crystal; case; functional; remark; result
amorphous SiO2 film surface with an areal OH density of 4.1/nm²; "reaction C2H3O2* + H2 → AcOH + H* at a full inhibitor layer of acetic acid (bound by AcOH + OH* → C2H3O2* + H2O; 3.4 per nm²), A = 1.45 nm² per cell"; r²SCAN+rVV10; "this method missed its lab check on layers' densities and losses; one patch of a glass that a learned potential made; the slab has a lower form"; "activation barrier (from the adsorbed state) 1.68 eV; transition-state energy (relative to the separated reactants) 1.58 eV; reaction energy (from the separated reactants to the adsorbed products) 0.66 eV; reaction energy (from the separated reactants to the separated products) 1.15 eV; desorption energy of the gaseous product 0.49 eV"
uncovered (110) face of tantalum; reacted EtSH (split into C2H5S (on Ta) and H (on Ta)), surface concentration Γ = 0.81 nm⁻²; r²SCAN on r²SCAN+rVV10 geometries; other products may be lower; work function with the adsorbate 4.18 eV
(100) facet of HfF4; reaction Hf* + F* + CH3COOH(g) → Hf(CH3COO)* + HF(g) at a top Hf atom (originally bonded to 6 F), surface area of 1.52 nm² per cell; HSE06-D3(BJ)//r²SCAN+rVV10; not checked against measurements; reaction energy of the ligand's uptake -0.79 eV
amorphous Si3N4 with 4.3 NH2 and 4.3 NH per nm²; "reaction [C5H7O2]* + Ru(EtCp)(NC4H4) → EtCp* + [C5H7O2]Ru(NC4H4) (Ru(EtCp)(NC4H4) = (ethylcyclopentadienyl)(pyrrolyl)ruthenium) at a full inhibitor layer of acetylacetone (enol) (bound by Hacac + NH2* → C5H7O2* + NH3; 3.4 per nm²), less one molecule per cell,, 1.16 nm² cell, gas at 10 Pa"; transition-state theory on HSE06-D3(BJ)//r²SCAN+rVV10; "not checked against measurements; from a constrained structure, not a true saddle; its edge-sharing tetrahedra may be unusually reactive; one patch of a glass that a learned potential made; the slab has a lower form; with estimated vibrations"; log10 of the rate constant of the reaction from the adsorbed state in s⁻¹ (250 °C) -52.4
single gas-phase pair of neutral Be and Br atoms; lowest state found, E(AB) − E(A) − E(B); scalar-relativistic Hartree-Fock; not checked against measurements; "interaction energy (0.8 Å apart) 78.69 eV; interaction energy (0.9 Å apart) 52.39 eV; interaction energy (1 Å apart) 34.44 eV; interaction energy (1.1 Å apart) 21.81 eV; interaction energy (1.2 Å apart) 13.02 eV; interaction energy (1.3 Å apart) 7.011 eV"
GaN(10-10), with one NH2 on each top Ga and one H on each top N; band of the bend of NH bonded to three Ga (12 modes per cell), 1.0 nm² cell; PBEsol; not checked against measurements; infrared intensity (per cell, field normal to the surface) 0.3 km/mol
reaction Al(acac)(CH3)* → Al(acac)* + CH3* on Al/Co-terminated CoAl(110); acac: acetylacetonate; RPBE//rev-vdW-DF2; "this method puts whole depositions too far uphill; the program warned about an electronic state"; reaction energy (each species adsorbed separately) -0.73 eV
gas-phase reaction SiH2Cl2 + HCOOH → SiH2ClOCHO + HCl; -; PW6B95-D3(BJ)//ωB97X-D3(BJ); -; reaction enthalpy at 298 K 7.1 kJ/mol
m-hafnium dioxide; N_O–N_O center, charge +3, spin 1/2, on the O site with 3 Hf at a mean 2.08 Å and the O site with 3 Hf at a mean 2.08 Å, about C1 symmetry, nucleus: Hf with 5 O at 2.00 to 2.11 Å and 2 N at 2.28 to 2.33 Å, 2.28 Å from the atom with the most spin; HSE06; the isotropic part lacks core polarization; "principal ¹⁷⁷Hf hyperfine value (smallest in size) -6.96 MHz; principal ¹⁷⁷Hf hyperfine value (middle in size) -36.2 MHz; principal ¹⁷⁷Hf hyperfine value (largest in size) -39.1 MHz"
GeH4 on clean AlN(10-10); intact molecule, surface coverage 1.08 nm^-2; RPBE-D3//r²SCAN+rVV10; "not checked against measurements; at best metastable, as a reacted form is lower in r2SCAN+rVV10"; adsorption energy (negative if bound) -0.54 eV
Si0.5Ge0.5(100)-(2×1):H with one H per dimer atom; "C atom (in C5H9N2, which has no bond to the surface; bonded to H and 2 N) of reacted 1,3-dimethylimidazol-2-ylidene (turned into C5H9N2 (with H from the slab, with no bond to the surface)), surface concentration Γ = 0.82 nm⁻²"; HSE06 ΔSCF on r²SCAN+rVV10 geometries; "not checked against measurements; one random arrangement of the alloy; other products may be lower; a charge-transfer final state, so the main line may lie higher"; core-level C 1s binding-energy shift (relative to C bonded to 2 N in gaseous IMe) 1.01 eV
the reaction CN* → C* + N* on Ir(111) precovered with 7.8 CH per nm²; 1.03 nm² cell; RPBE//rev-vdW-DF2; not checked against measurements; reaction energy (each species adsorbed separately) 1.47 eV
perovskite-type SrHfO3 with 2 Sc on the Hf sublattice and 1 vacancy on the O sublattice per 8 formula units; unstressed, most stable arrangement identified, Pm space group; r²SCAN+rVV10; not checked against measurements; "share of O in the valence band edge 0.94; share of Sc in the conduction band edge 0.34; share of Sr in the conduction band edge 0.31; share of O in the conduction band edge 0.30; share of Hf in the conduction band edge 0.05"
clean Ru(0001) single-crystal surface; ordered monolayer of the amine C6H7N (R-NH2 → RNH2*, R = phenyl), surface density 3.97 molecules per nm², 2 in each cell; r²SCAN+rVV10 on rev-vdW-DF2 geometries; not checked against measurements; "reaction energy per molecule (from the uncoated surface and the gas, negative if favourable) -1.38 eV; work function of the uncoated surface 5.17 eV"
surface reaction SiH2OH_ads → SiH2_ads + OH_ads over W(110); -; optB88-vdW//rev-vdW-DF2; the same calculation in rev-vdW-DF2 missed its lab check; activation barrier from the adsorbed reactant 0.55 eV
clean Au(111) single-crystal surface; ordered monolayer of the thiol C11H24S (R-SH → RS* + ½ H2, R = undecyl), surface density 5.49 molecules per nm², 2 in each cell; BEEF-vdW on rev-vdW-DF2 geometries; "this kind of calculation missed its lab check; without the metal adatoms that real thiolates bind; such changes were mostly too negative; without the herringbone reconstruction"; change in work function on coating -1.27 eV